First-principles data

[r2SCAN with HSE06's shift] melt-quenched amorphous Se₃₇Ge₂₆Te₁₉Si₁₈ (remark: a learned potential made the glass; this method failed a lab check: Tauc gap, between like materials): calculated E_Tauc = 1.08 eV
[r2SCAN with HSE06's shift] melt-quenched amorphous TiO₂-ZrO₂-Al₂O₃-SiO₂ (molar ratio 64.2:24.9:3.6:7.3) (remark: a learned potential made the glass): calculated E_Tauc = 4.18 eV, optical constant n at 633 nm = 2.242
[r2SCAN with HSE06's shift] melt-quenched amorphous La₂O₃-SiO₂-Al₂O₃ (molar ratio 42.9:49.6:7.5) (remark: a learned potential made the glass): calculated E_Tauc = 5.89 eV, optical constant n at 633 nm = 1.861
[r2SCAN with HSE06's shift] melt-quenched amorphous Si₀.₇₈Al₀.₂₂O₁.₅₇N₀.₂₁ (remark: a learned potential made the glass): calculated E_Tauc = 5.91 eV, optical constant n at 633 nm = 1.572
[r2SCAN with HSE06's shift] melt-quenched amorphous Ca₀.₅Si₀.₅O₀.₆₄N₀.₅₇ (remark: a learned potential made the glass): calculated E_Tauc = 4.34 eV, optical constant n at 633 nm = 1.859
[r2SCAN with HSE06's shift] melt-quenched amorphous HfO₂-SiO₂-Al₂O₃ (molar ratio 82.3:13.5:4.2) (remark: a learned potential made the glass): calculated E_Tauc = 5.49 eV, optical constant n at 633 nm = 1.985
[r2SCAN with HSE06's shift] melt-quenched amorphous Si₃₄Te₃₀Ga₂₀Se₁₆ (remark: a learned potential made the glass; this method failed a lab check: Tauc gap, between like materials): calculated E_Tauc = 1.29 eV
[r2SCAN with HSE06's shift] amorphous Al39La33Hf21Si7 oxynitride with 28% N (remark: a learned potential made the glass): calculated E_Tauc = 3.99 eV, optical constant n at 633 nm = 2.059
[r2SCAN with HSE06's shift] melt-quenched amorphous HfO₂-Al₂O₃-Ta₂O₅-ZrO₂ (molar ratio 55.3:14.5:11.3:18.9) (remark: a learned potential made the glass): calculated E_Tauc = 5.03 eV, optical constant n at 633 nm = 2.042
[r2SCAN with HSE06's shift] amorphous Zr67Lu33 oxynitride with 50% N (remark: a learned potential made the glass): calculated E_Tauc = 3.16 eV, optical constant n at 633 nm = 2.491
[r2SCAN with HSE06's shift] melt-quenched amorphous Al₂O₃-ZrO₂-La₂O₃ (molar ratio 39.1:49.6:11.3) (remark: a learned potential made the glass): calculated E_Tauc = 5.37 eV, optical constant n at 633 nm = 1.928
[r2SCAN with HSE06's shift] melt-quenched amorphous Te₇₄Si₂₆ (remark: a learned potential made the glass; this method failed a lab check: Tauc gap, between like materials): calculated E_Tauc = 0.973 eV
[r2SCAN with HSE06's shift] melt-quenched amorphous Ta₂O₅-La₂O₃-HfO₂ (molar ratio 48.3:21.2:30.5) (remark: a learned potential made the glass): calculated E_Tauc = 4.96 eV, optical constant n at 633 nm = 2.073
[r2SCAN with HSE06's shift] melt-quenched amorphous Se₆₆Ge₂₇S₇ (remark: a learned potential made the glass; this method failed a lab check: Tauc gap, between like materials): calculated E_Tauc = 1.98 eV
[r2SCAN with HSE06's shift] amorphous Si63Al37 oxynitride with 63% N (remark: a learned potential made the glass): calculated E_Tauc = 4.93 eV, optical constant n at 633 nm = 1.886
[r2SCAN with HSE06's shift] melt-quenched amorphous Al₂O₃-CaO (molar ratio 47.1:52.9) (remark: a learned potential made the glass): calculated E_Tauc = 5.43 eV, optical constant n at 633 nm = 1.690
[r2SCAN with HSE06's shift] melt-quenched amorphous La₂O₃-Sc₂O₃-HfO₂ (molar ratio 32:32:36.1) (remark: a learned potential made the glass): calculated E_Tauc = 5.45 eV, optical constant n at 633 nm = 2.068
[r2SCAN with HSE06's shift] melt-quenched amorphous Se₇₃Ge₂₁Si₆ (remark: a learned potential made the glass; this method failed a lab check: Tauc gap, between like materials): calculated E_Tauc = 1.58 eV
[r2SCAN with HSE06's shift] melt-quenched amorphous HfO₂-Al₂O₃ (molar ratio 94.7:5.3) (remark: a learned potential made the glass): calculated E_Tauc = 5.45 eV, optical constant n at 633 nm = 2.059
[r2SCAN with HSE06's shift] melt-quenched amorphous Te₇₂Ga₁₅Ge₁₃ (remark: a learned potential made the glass; this method failed a lab check: Tauc gap, between like materials): calculated E_Tauc = 0.622 eV
[r2SCAN with HSE06's shift] melt-quenched amorphous SiO₂-SrO-Y₂O₃ (molar ratio 62:31:7) (remark: a learned potential made the glass): calculated E_Tauc = 6.29 eV, optical constant n at 633 nm = 1.635
[r2SCAN with HSE06's shift] melt-quenched amorphous Al₂O₃-CaO-GeO₂ (molar ratio 63.9:19.7:16.4) (remark: a learned potential made the glass): calculated E_Tauc = 5.05 eV, optical constant n at 633 nm = 1.699
[r2SCAN with HSE06's shift] melt-quenched amorphous Al₂O₃-SiO₂-HfO₂ (molar ratio 39.9:33.6:26.6) (remark: a learned potential made the glass): calculated E_Tauc = 6.05 eV, optical constant n at 633 nm = 1.718
[r2SCAN with HSE06's shift] melt-quenched amorphous Al₂O₃-HfO₂ (molar ratio 44.9:55.1) (remark: a learned potential made the glass): calculated E_Tauc = 5.82 eV, optical constant n at 633 nm = 1.864